Simulation summary

Compound & Space group & Case & Method & Remark & Result \\
\hline
Ni4PtFe2 & Cm & - & r2SCAN meta-GGA & - & density of states within about 0.2 eV of the Fermi level 0.786 states/eV per atom; spin polarisation near the Fermi level -61.86 %; largest spin moment on one atom 3.183 μB \\
Mo5Ti5Ge3Si3 & Cm & neutral molybdenum-on-titanium antisite defect (next to 3 Ge, 1 Mo and 2 Si), calculated in a cell of 32 atoms & r2SCAN meta-GGA & - & mean outward shift of the defect site's first shell of neighbours 0.003 Å; largest shift of a host atom 0.029 Å \\
Zn5Ni4Ir & P4/mmm & (110) surface plane, film 6.2 angstroms in thickness & DFT-LDA & - & calculated band gap 0.00 eV \\
cubic TiSrO3 & - & substitutional selenium on the oxygen site, substituted fraction x = 1/24 & r²SCAN+rVV10 & doubtful: the cell's symmetry or starting geometry may have kept it from a lower structure & substitution energy 6.59 eV \\
ZrSe2 & P-6m2 & 2D slab, 2L & HSE06+D3 & - & mean distance to the nearest neighbour 2.695 Å; height between the outermost atoms 9.766 Å; mean spacing of the layers 6.522 Å \\
Al2FeTi & F-43m & - & HSE06 hybrid DFT & - & volume 13.1 Å³/atom \\
Cu4Sc3Y & P4/mmm & substitutional tantalum on the scandium site (site 3 of 3), substituted fraction x = 1/12 & r2SCAN meta-GGA & - & lattice constant a 4.644 Å; lattice constant c 6.596 Å; mean distance from the doped site to its 8 nearest neighbours 2.625 Å; change in volume per atom -0.707 % \\
LaMnSbO6 & P312 & (11-20) surface, 10.2 Å film & r2SCAN meta-GGA & - & largest spin moment on one atom 2.632 μB \\
SrCuInSe3 & P21/m & (010) surface, 6.1 Å film & r2SCAN meta-GGA & - & ionization potential 4.54 eV \\
AlCuPt2 & I4/mmm & neutral copper vacancy, relative to the pure elements, supercell of 32 atoms & MACE-MPA-0 (machine-learned potential) & - & formation energy 0.71 eV \\
ordered PdSi2.5Ge0.5P2 & P1 & - & HSE06 hybrid DFT & - & formation energy -0.30 eV/atom \\
AcCN2F & P2_1/m & (010) surface plane, film 10.3 angstroms in thickness & HISS & - & ionization potential 5.52 eV \\